## C on Sb's site in free-standing monolayer antimonene (buckled honeycomb)
dielectric-dependent range-separated hybrid r²SCAN results
most stable charge with Fermi level in mid gap: 0.00 e
highest stable charge: 1 e
lowest stable charge: -1 e

## bimolecular surface reaction of Al(CH3)3I and MoI3 adsorbates to Al(CH3)2I and Mo(CH3)I3 adsorbates on the (110) face of molybdenum
harmonic transition-state theory on r²SCAN+rVV10//rev-vdW-DF2 results
remark: the same calculation in rev-vdW-DF2 missed its lab check on barriers; an adsorbate has partly split; a pose with a barely broken bond is lower; a bond is so stretched that an adsorbate may be little more than its pieces; close to its periodic image, so may depend on the cell's size; the barrier may be far too high, as the path may not begin at the reactant's lowest pose; only an estimate, as no saddle converged; a reactant or product has no intact minimum
log10 of the forward rate constant in s⁻¹ (200 °C, per site at unit coverages): 5.2
log10 of the forward rate constant in s⁻¹ (300 °C, per site at unit coverages): 6.4
log10 of the forward rate constant in s⁻¹ (400 °C, per site at unit coverages): 7.3

## polar orthorhombic (Pca21) ZrO2 with Sr on 3.12% of the cation sites and compensating vacancies on 1.56% of the O sites, (001) film at 0% biaxial strain, one quasi-random Zr31SrO63 cell, uniform polarization reversal with oxygen crossing the cation planes, through Pbcm
r²SCAN+rVV10 results
volume per cation site (at the transition state): 33.40 Å³
calculated band gap (at the transition state): 3.73 eV

## a free-standing (001) film of 5 cation layers cut from polar orthorhombic (Pca21) HfO2, polar axis c, bare, faces named by its polarization as cut
LDA on r²SCAN+rVV10 geometries results
remark: not checked against measurements; the film left that phase as it relaxed, and what it became depends on the search
excess energy per surface area (mean of both faces, relative to the crystal): 1.984 J/m²
energy relative to the bulk monoclinic (P21/c) phase: 697.6 meV per cation
vacuum level at the polarization's positive face minus that at its negative face: -0.02 eV

## CH2N* → HCN* + H* on the Si-terminated NbSi2(10-12) surface
optB88-vdW//rev-vdW-DF2 results
remark: the same calculation in rev-vdW-DF2 missed its lab check; the surface itself rearranges
activation barrier from the adsorbed reactant: 1.39 eV

## H2S adsorption on GaAs(110) bearing Ga–OH and As–H terminations, one per top atom, 0.74 intact molecules per nm²
RPBE-D3//r²SCAN+rVV10 results
remark: not checked against measurements; the surface is metastable, as it has a lower form; at best metastable, as a reacted form is lower in r2SCAN+rVV10
adsorption energy (negative if bound): -0.40 eV

## amorphous InGaZnO4 generated with a cooling rate of 3 K/ps, O atom (neighbours Ga at 1.83 Å (which has 4 O), Ga at 1.87 Å (3 O), In at 2.19 Å (5 O); 3.03 Å from the defect) at an O vacancy (charge +1; the missing O was bonded to 1 In, 1 Ga and 1 Zn; nearest metals Ga at 1.9 Å, In at 2.1 Å, Zn at 2.2 Å, Ga at 3.6 Å and Ga at 3.7 Å)
HSE06 on r²SCAN geometries results
remark: a learned potential made the glass; this form is never the stable one in HSE06
net s spin on the atom (in its PAW sphere): 0.007 electrons
net p spin on the atom (in its PAW sphere): 0.046 electrons

## SiO2(101) (α-cristobalite, single SiOH: 4.9 nm⁻²), Si atom (in Cl4HOSi2; bonded to 3 Cl and Si) of the adsorbed product of the step O-Si(SiCl3)Cl2* + H2O → O-Si(SiCl3)Cl(OH)* + HCl (earlier: Si2Cl6 binds at O-H and loses Cl as HCl; SiCl3 = trichlorosilyl), adsorbed at a surface density of 0.61 × 10¹⁴ per cm²
r²SCAN+rVV10 results
remark: the product may have lower forms
shortest bond length Si-Cl: 2.03 Å
longest bond length Si-Cl: 2.06 Å
bond length Si-Si: 2.33 Å
height above the adsorbate-free surface's top heavy atom: 2.9 Å

## isolated Mo adatom on Ru(0001) whose top layer contains Sn at a fraction of 1/4
r²SCAN+rVV10 results
remark: not checked against measurements; the slab's magnetism may be an artefact; the added element's arrangement is assumed
hopping diffusion barrier in the easiest direction: 1.650 eV
barrier for exchange with a surface atom: 1.875 eV

## the gas-phase dissociation BrCN → CN + Br, parent molecule: cyanogen bromide
r²SCAN-D4//ωB97X-D3(BJ) results
remark: not checked against measurements
bond dissociation energy at 0 K: 3.83 eV

## He + Cu system (two neutral atoms in free space), lowest-energy state found, with respect to the isolated atoms
scalar-relativistic MP2 results
remark: not checked against measurements
interaction energy (0.25 Å apart): 775.2 eV
interaction energy (0.3 Å apart): 498.8 eV
interaction energy (0.35 Å apart): 334.3 eV
interaction energy (0.4 Å apart): 232.6 eV
interaction energy (0.45 Å apart): 167.3 eV
interaction energy (0.5 Å apart): 123.6 eV

## (0001)-oriented β-Si3N4 with 6.0 NH2 and 6.0 NH surface species per nm², band of the N-H stretch of hydrogen-bonded NH bonded to Hf and Si (one mode per cell) at the reacting site after the step N-H* + HfCp(NMe2)3 → N-Hf(C5H5)(NMe2)2* + HNMe2, slab model with a cell area of 1.5 nm²
DFT (PBEsol) results
remark: such values missed their lab check in r2SCAN+rVV10; the product may have lower forms
harmonic wavenumber: 3172 cm-1

## gaseous NiO, name: nickel monoxide
r²SCAN-D4//ωB97X-D3(BJ) results
remark: the double hybrid and the other functionals disagree
adiabatic ionization energy: 9.28 eV

## loss of one H atom from adsorbed CH3CH(CH3)NC(CH3)N to the Cu(111) surface, leaving CH3C(CH3)NC(CH3)N* and H*
harmonic transition-state theory on rev-vdW-DF2 results
remark: this method missed its lab check on barriers
log10 of the forward rate constant in s⁻¹ (200 °C): 4.8
log10 of the forward rate constant in s⁻¹ (300 °C): 6.3
log10 of the forward rate constant in s⁻¹ (400 °C): 7.4
log10 of the backward rate constant in s⁻¹ (300 °C, per site at unit coverages): 7.6

## interstitial H near the pseudomorphic Al0.25Ga0.75N/GaN(0001) interface, in the GaN layer, 2.7 Å from its Ga-polar (0001) boundary with Al0.25Ga0.75N (interface 1), +1 state bonded to 1 N, -1 state to 3 Ga
HSE06 hybrid DFT results
remark: one site in one model; its depth differs with its charge; this method missed its lab check
effective correlation energy U (charge 0): -1.72 eV

## OH-terminated amorphous Ta2O5 (4.7 OH nm⁻²), HfCl4 adsorbed on a full inhibitor layer of butanethiol (bound by BuSH + OH* → C4H9S* + H2O; 3.1 per nm²), 1.27 nm² periodic slab model
transition-state theory on HSE06-D3(BJ)//r²SCAN+rVV10 results
remark: not checked against measurements; one patch of a glass that a learned potential made; the slab has a lower form; with estimated vibrations
Arrhenius activation energy of molecular desorption (250 °C): 1.65 eV
log10 of the rate constant of molecular desorption in s⁻¹ (150 °C): -2.2
log10 of the rate constant of molecular desorption in s⁻¹ (250 °C): 1.6
log10 of the rate constant of molecular desorption in s⁻¹ (350 °C): 4.1